Mo(CH2CHCHCH2)3* → Mo(CH2CHCHCH2)2(CH2CHCHCH)* + H* on Mo(110) precovered with 9.1 NH/nm², 1.75 nm² cell; harmonic transition-state theory on optB88-vdW//rev-vdW-DF2 (remark: the same calculation in rev-vdW-DF2 missed its lab check on clean surfaces' barriers; an adsorbed state may be short-lived; the layer has a lower arrangement that the search missed; the barrier may be too low, as DFT didn't follow the whole path; may be too fast, as any rise to the separated fragments isn't counted); log10 of the rate constant of the forward reaction in s⁻¹ at 200 °C: 4.0; log10 of the rate constant of the forward reaction in s⁻¹ at 300 °C: 5.6; log10 of the rate constant of the forward reaction in s⁻¹ at 400 °C: 6.7
the reaction Ir(EtCp)(cod)* → Ir(cod)* + (EtCp)* on Ir(111) precovered with 3.7 CO per nm², 1.61 nm² cell, cod: 1,5-cyclooctadiene; harmonic transition-state theory on rev-vdW-DF2 (remark: this method missed its lab check on clean surfaces' barriers; the barrier may be too high, as the path starts above the reactants' lowest state; DFT didn't follow the whole path; may be too fast, as any rise to the separated fragments isn't counted); log10 of the rate constant of the forward reaction in s⁻¹ at 200 °C: 0.7; log10 of the rate constant of the forward reaction in s⁻¹ at 300 °C: 2.9; log10 of the rate constant of the forward reaction in s⁻¹ at 400 °C: 4.4
bond scission of adsorbed SiF3 that gives SiF2* and F* on rhodium (100); harmonic transition-state theory on r²SCAN+rVV10//rev-vdW-DF2 (remark: the same calculation in rev-vdW-DF2 missed its lab check on barriers); log10 of the rate constant of the forward reaction in s⁻¹ at 200 °C: 0.7; log10 of the rate constant of the forward reaction in s⁻¹ at 300 °C: 2.7; log10 of the rate constant of the forward reaction in s⁻¹ at 400 °C: 4.2; log10(k_rev/s⁻¹) at 300 °C, per site at unit coverages: 8.3